Simulation summary

DFT (r2SCAN) predicts that Be3SiO5 (P21) has a volume per atom of 8.2 Å³/atom.

DFT (r2SCAN) gives NaPtH3 (Cmcm) a ρ of 7.14 g cm⁻³, an E_coh per atom of 3.00 eV atom⁻¹ and a density of states at the Fermi energy of 0.089 per eV per atom.

DFT (LDA) gives cubic Nb12SnGe3 (Fm-3) a magnetic moment of 0.00 μB/atom.

DFT (r2SCAN) predicts that the (100) surface of Ti2Fe7Al2Si (Immm) has a surface energy γ of 2.21 J/m2.

hybrid DFT (HSE06) predicts that rhombohedral Zn4SeS3 (R3m) has an E_f of -0.94 eV atom⁻¹.

hybrid DFT (HSE06) gives LiZn2AlS4 (I-4) an E_f of -1.19 eV atom⁻¹.

Ziman's formula (on r²SCAN's electron-phonon coupling, with PBEsol's spin-orbit correction) gives hexagonal Rh3AlBi2 (P-62m) (spin-orbit: if heavy) a relative increase in electron-phonon resistivity with temperature at 300 K in r²SCAN (spin-orbit correction included, if any) of 0.346 % per K.

DFT (r2SCAN) gives Hf3Ti2GeB8 (P-6m2) a ρ(300 K) for 8 nm × 8 nm wire from r2SCAN of 31.1 μΩ cm.

Boltzmann equation in PET-OMat, on a structure that the potential relaxed and DFT didn't predicts that tetragonal CuO (P42/m) (temperature: 300, grain: 50) has a mean frequency-normalised phonon linewidth at 300 K from MLIP-based Boltzmann transport of 1.84 %, a relative weight of the Wigner coherence term in κ_lat at 300 K (BTE with an ML interatomic potential) of 5.06 %, a four-phonon scattering fraction for heat-carrying phonons at 300 K (BTE, MLIP) of 5.0 % and a phonon mean-free-path at a normalised accumulated thermal conductivity of 0.5 at 300 K (Peierls–Boltzmann equation, ML interatomic potential) of 31.9 nm.

DFT (r2SCAN) gives orthorhombic Bi2MgO6 (Pbcn) an E_f of -1.37 eV atom⁻¹.

DFT (r2SCAN) gives orthorhombic Na8CaPd (Cmcm) an E_f of -0.12 eV atom⁻¹.

r²SCAN+rVV10 gives trigonal Co2AlGe2 (P-3m1) a volume per atom of 13.0 Å³/atom.

Kwant, on bands from HSE06 with spin-orbit coupling gives tetragonal Be2InGa3Sn2As8 (P-4) (donors: 5, acceptors: 5, bias: 0.3) a J_tunnel at 0.3 V reverse bias of 4.6 log₁₀ of A/cm², a zero-bias tunnelling resistance-area product R0A of -4.5 log₁₀ of Ω cm² and a peak forward tunneling current density of 2.9 log₁₀ of A/cm².

DFT (r2SCAN) predicts that the (130) orthorhombic FeIr5 surface (Cmmm) has an E_vac − EF of 4.96 eV.

r²SCAN+rVV10 gives orthorhombic As2S3 (Pnma) a ρ of 3.71 g cm⁻³ and an E_coh per atom of 3.20 eV atom⁻¹. Measurements on As2S3 (phase not stated) find a density of 3.43 g/cm³ (300 K) and a cohesive energy of 3.32 eV per atom (heats of formation).

DFT (r2SCAN) gives monoclinic Fr2Si4O9 (C2/m) a shear modulus of 20 GPa and a Young's modulus of elasticity of 48 GPa.